compound	symmetry	case	functional	remark	result
hexagonal Rh$_9$Si$_2$Sn$_3$Y$_3$	P$\bar{6}$2m	valence-band holes	r2SCAN + SOC	The undoped crystal's own electrons and holes change the coefficient by 10 μV/K or more up to 10²¹ per cm³ at 300 K, up to 10²¹ at 600 K and up to 10²¹ at 900 K, and the second set's often at heavier doping and lower temperature too. Those values, of which some even have their sign reversed, hang on the overlap, and on giving electrons and holes the same relaxation time. HSE06 gives these bands no gap	thermoelectric power (TEP) at 900 K with doping of 1e+21 per cubic centimetre 7 μV/K
monoclinic ordered Sc$_2$Te$_{2.5}$S$_{0.5}$	C2/m	n-type carriers	r2SCAN + SOC	The undoped crystal's own electrons and holes change the coefficient by 10 μV/K or more up to 10²⁰ per cm³ at 300 K, up to 10²¹ at 600 K and up to 10²¹ at 900 K, and the second set's often at heavier doping and lower temperature too. Those values, of which some even have their sign reversed, hang on the overlap, and on giving electrons and holes the same relaxation time. r2SCAN can close a real gap	thermoelectric power (TEP) at 900 K with doping of 1e+18 per cubic centimetre -5 μV/K; thermoelectric power (TEP) at 900 K with doping of 1e+19 per cubic centimetre -5 μV/K; thermoelectric power (TEP) at 900 K with doping of 1e+20 per cubic centimetre -9 μV/K
spinel Al$_2$Se$_4$Zn	-	n-type carriers	HSE06 + SOC	-	thermoelectric power (TEP) at 900 K with doping of 1e+18 per cubic centimetre -618 μV/K; thermoelectric power (TEP) at 900 K with doping of 1e+19 per cubic centimetre -421 μV/K; thermoelectric power (TEP) at 900 K with doping of 1e+20 per cubic centimetre -232 μV/K; thermoelectric power (TEP) at 900 K with doping of 1e+21 per cubic centimetre -82 μV/K
half-Heusler RhSbTi	-	n-type carriers	HSE06 + SOC	-	thermoelectric power (TEP) at 900 K with doping of 1e+18 per cubic centimetre -826 μV/K; thermoelectric power (TEP) at 900 K with doping of 1e+19 per cubic centimetre -657 μV/K; thermoelectric power (TEP) at 900 K with doping of 1e+20 per cubic centimetre -459 μV/K; thermoelectric power (TEP) at 900 K with doping of 1e+21 per cubic centimetre -265 μV/K
monoclinic AgAuSe$_3$Te	P2$_1$/m	valence-band holes	r2SCAN + SOC	The undoped crystal's own electrons and holes change the coefficient by 10 μV/K or more up to 10¹⁹ per cm³ at 300 K, up to 10²⁰ at 600 K and up to 10²⁰ at 900 K, and the second set's often at heavier doping and lower temperature too. Those values hang on the overlap, and on giving electrons and holes the same relaxation time. r2SCAN can close a real gap. HSE06 gives these bands a gap of 0.28 eV	thermoelectric power (TEP) at 900 K with doping of 1e+18 per cubic centimetre 1 μV/K; thermoelectric power (TEP) at 900 K with doping of 1e+19 per cubic centimetre 13 μV/K
cubic Ba$_2$HfO$_6$Pd	Fm$\bar{3}$m	valence-band holes	HSE06 + SOC	-	thermoelectric power (TEP) at 900 K with doping of 1e+18 per cubic centimetre 899 μV/K; thermoelectric power (TEP) at 900 K with doping of 1e+19 per cubic centimetre 701 μV/K; thermoelectric power (TEP) at 900 K with doping of 1e+20 per cubic centimetre 503 μV/K; thermoelectric power (TEP) at 900 K with doping of 1e+21 per cubic centimetre 306 μV/K
orthorhombic InMg$_2$N$_4$Sb	Pmn2$_1$	valence-band holes	HSE06 + SOC	-	thermoelectric power (TEP) at 900 K with doping of 1e+18 per cubic centimetre 785 μV/K; thermoelectric power (TEP) at 900 K with doping of 1e+19 per cubic centimetre 587 μV/K; thermoelectric power (TEP) at 900 K with doping of 1e+20 per cubic centimetre 391 μV/K; thermoelectric power (TEP) at 900 K with doping of 1e+21 per cubic centimetre 207 μV/K
rhombohedral Bi$_2$Sb$_2$Se$_3$Te$_3$	R3m	valence-band holes	HSE06 + SOC	-	thermoelectric power (TEP) at 900 K with doping of 1e+18 per cubic centimetre 34 μV/K; thermoelectric power (TEP) at 900 K with doping of 1e+19 per cubic centimetre 71 μV/K
rhombohedral Bi$_2$SSe$_2$	R3m	valence-band holes	r2SCAN + SOC	The undoped crystal's own electrons and holes change the coefficient by 10 μV/K or more up to 10¹⁸ per cm³ at 300 K, up to 10¹⁹ at 600 K and up to 10²⁰ at 900 K, and the second set's often at heavier doping and lower temperature too. Those values, of which some even have their sign reversed, hang on the gap, and on giving electrons and holes the same relaxation time. r2SCAN usually makes a gap too narrow. HSE06 gives these bands a gap of 0.38 eV	thermoelectric power (TEP) at 900 K with doping of 1e+19 per cubic centimetre 40 μV/K
ErIr3B2	P6/mmm, No. 191	free holes	hybrid DFT (HSE06)	-	thermoelectric power (TEP) at 900 K with doping of 1e+18 per cubic centimetre -14 μV/K; thermoelectric power (TEP) at 900 K with doping of 1e+19 per cubic centimetre -14 μV/K; thermoelectric power (TEP) at 900 K with doping of 1e+20 per cubic centimetre -13 μV/K; thermoelectric power (TEP) at 900 K with doping of 1e+21 per cubic centimetre -13 μV/K
orthorhombic CuGe$_4$Zr$_2$	Cmcm	valence-band holes	r2SCAN + SOC	The undoped crystal's own electrons and holes change the coefficient by 10 μV/K or more up to 10²¹ per cm³ at 300 K, up to 10²¹ at 600 K and up to 10²¹ at 900 K, and the second set's often at heavier doping and lower temperature too. Those values hang on the overlap, and on giving electrons and holes the same relaxation time	thermoelectric power (TEP) at 900 K with doping of 1e+18 per cubic centimetre 12 μV/K; thermoelectric power (TEP) at 900 K with doping of 1e+19 per cubic centimetre 12 μV/K; thermoelectric power (TEP) at 900 K with doping of 1e+20 per cubic centimetre 12 μV/K; thermoelectric power (TEP) at 900 K with doping of 1e+21 per cubic centimetre 7 μV/K
tetragonal Cu$_2$O$_4$Sr	I4$_1$/a	valence-band holes	HSE06 + SOC	The holes are so heavy that they may hop rather than move in bands, which the calculation assumes	thermoelectric power (TEP) at 900 K with doping of 1e+18 per cubic centimetre 908 μV/K; thermoelectric power (TEP) at 900 K with doping of 1e+19 per cubic centimetre 710 μV/K; thermoelectric power (TEP) at 900 K with doping of 1e+20 per cubic centimetre 511 μV/K; thermoelectric power (TEP) at 900 K with doping of 1e+21 per cubic centimetre 311 μV/K
tetragonal Ba$_5$Bi$_2$OTe	P4/mmm	n-type carriers	r2SCAN + SOC	The undoped crystal's own electrons and holes change the coefficient by 10 μV/K or more up to 10¹⁹ per cm³ at 600 K and up to 10¹⁹ at 900 K, and the second set's often at heavier doping and lower temperature too. Those values, of which some even have their sign reversed, hang on the gap, and on giving electrons and holes the same relaxation time. r2SCAN usually makes a gap too narrow. HSE06 gives these bands a gap of 0.39 eV	thermoelectric power (TEP) at 900 K with doping of 1e+18 per cubic centimetre 22 μV/K
hexagonal BeS	P6$_3$mc	n-type carriers	r2SCAN + SOC	-	thermoelectric power (TEP) at 900 K with doping of 1e+18 per cubic centimetre -615 μV/K; thermoelectric power (TEP) at 900 K with doping of 1e+19 per cubic centimetre -417 μV/K; thermoelectric power (TEP) at 900 K with doping of 1e+20 per cubic centimetre -224 μV/K; thermoelectric power (TEP) at 900 K with doping of 1e+21 per cubic centimetre -78 μV/K
tetragonal As$_2$GeZn	P$\bar{4}$m2	valence-band holes	HSE06 + SOC	-	thermoelectric power (TEP) at 900 K with doping of 1e+18 per cubic centimetre -67 μV/K; thermoelectric power (TEP) at 900 K with doping of 1e+19 per cubic centimetre 0 μV/K; thermoelectric power (TEP) at 900 K with doping of 1e+20 per cubic centimetre 199 μV/K; thermoelectric power (TEP) at 900 K with doping of 1e+21 per cubic centimetre 100 μV/K
orthorhombic CuGe$_4$Hf$_2$	Cmcm	n-type carriers	r2SCAN + SOC	The undoped crystal's own electrons and holes change the coefficient by 10 μV/K or more up to 10²⁰ per cm³ at 300 K, up to 10²¹ at 600 K and up to 10²¹ at 900 K, and the second set's often at heavier doping and lower temperature too. Those values, of which some even have their sign reversed, hang on the overlap, and on giving electrons and holes the same relaxation time	thermoelectric power (TEP) at 900 K with doping of 1e+18 per cubic centimetre 12 μV/K
tetragonal ordered Mg$_{0.2}$Hg$_{0.8}$S	I$\bar{4}$m2	valence-band holes	HSE06 + SOC	-	thermoelectric power (TEP) at 900 K with doping of 1e+18 per cubic centimetre 598 μV/K; thermoelectric power (TEP) at 900 K with doping of 1e+19 per cubic centimetre 501 μV/K; thermoelectric power (TEP) at 900 K with doping of 1e+20 per cubic centimetre 306 μV/K; thermoelectric power (TEP) at 900 K with doping of 1e+21 per cubic centimetre 131 μV/K
Sn2Sb2Te4S	P-3m1	electrons	r2SCAN + SOC	The undoped crystal's own electrons and holes change the coefficient by 10 μV/K or more up to 10¹⁸ per cm³ at 300 K, up to 10¹⁹ at 600 K and up to 10²⁰ at 900 K, and the second set's often at heavier doping and lower temperature too. Those values, of which some even have their sign reversed, hang on the gap, and on giving electrons and holes the same relaxation time. r2SCAN usually makes a gap too narrow. HSE06 gives these bands a gap of 0.11 eV	thermoelectric power (TEP) at 900 K with doping of 1e+19 per cubic centimetre -35 μV/K; thermoelectric power (TEP) at 900 K with doping of 1e+21 per cubic centimetre -118 μV/K
trigonal ordered Mg$_{0.8}$Cd$_{0.2}$Te	P3m1	n-type carriers	HSE06 + SOC	-	thermoelectric power (TEP) at 900 K with doping of 1e+18 per cubic centimetre -400 μV/K; thermoelectric power (TEP) at 900 K with doping of 1e+19 per cubic centimetre -204 μV/K; thermoelectric power (TEP) at 900 K with doping of 1e+20 per cubic centimetre -75 μV/K
monoclinic Ag$_2$GeIn$_2$Se$_6$	Cc	valence-band holes	r2SCAN + SOC	The undoped crystal's own electrons and holes change the coefficient by 10 μV/K or more up to 10¹⁹ per cm³ at 900 K, and the second set's often at heavier doping and lower temperature too. Those values, of which some even have their sign reversed, hang on the gap, and on giving electrons and holes the same relaxation time. r2SCAN usually makes a gap too narrow. HSE06 gives these bands a gap of 1.34 eV	thermoelectric power (TEP) at 900 K with doping of 1e+18 per cubic centimetre -43 μV/K
rhombohedral B$_4$LaO$_{12}$Y$_3$	R32	n-type carriers	HSE06 + SOC	-	thermoelectric power (TEP) at 900 K with doping of 1e+18 per cubic centimetre -587 μV/K; thermoelectric power (TEP) at 900 K with doping of 1e+19 per cubic centimetre -390 μV/K; thermoelectric power (TEP) at 900 K with doping of 1e+20 per cubic centimetre -209 μV/K; thermoelectric power (TEP) at 900 K with doping of 1e+21 per cubic centimetre -101 μV/K
B$_2$O$_3$-II	-	valence-band holes	HSE06 + SOC	-	thermoelectric power (TEP) at 900 K with doping of 1e+18 per cubic centimetre 866 μV/K; thermoelectric power (TEP) at 900 K with doping of 1e+19 per cubic centimetre 668 μV/K; thermoelectric power (TEP) at 900 K with doping of 1e+20 per cubic centimetre 470 μV/K; thermoelectric power (TEP) at 900 K with doping of 1e+21 per cubic centimetre 272 μV/K
trigonal ordered ZnSe$_{0.8}$S$_{0.2}$	P3m1	valence-band holes	HSE06 + SOC	-	thermoelectric power (TEP) at 900 K with doping of 1e+18 per cubic centimetre 611 μV/K; thermoelectric power (TEP) at 900 K with doping of 1e+19 per cubic centimetre 415 μV/K; thermoelectric power (TEP) at 900 K with doping of 1e+20 per cubic centimetre 239 μV/K; thermoelectric power (TEP) at 900 K with doping of 1e+21 per cubic centimetre 111 μV/K
orthorhombic CdHgOSe	Pca2$_1$	valence-band holes	r2SCAN + SOC	The undoped crystal's own electrons and holes change the coefficient by 10 μV/K or more up to 10²⁰ per cm³ at 300 K, up to 10²¹ at 600 K and up to 10²¹ at 900 K, and the second set's often at heavier doping and lower temperature too. Those values, of which some even have their sign reversed, hang on the overlap, and on giving electrons and holes the same relaxation time. r2SCAN can close a real gap	thermoelectric power (TEP) at 900 K with doping of 1e+20 per cubic centimetre 1 μV/K